Simulation summary

According to HSE, Cu4CdHgSi2O8 (#6) (remark: doubtful: it includes the strain energy of another functional's geometry) has an alloy formation enthalpy from the Pmn21 parent compounds Cu2HgSiO4 and Cu2CdSiO4 of 1.476 meV/atom.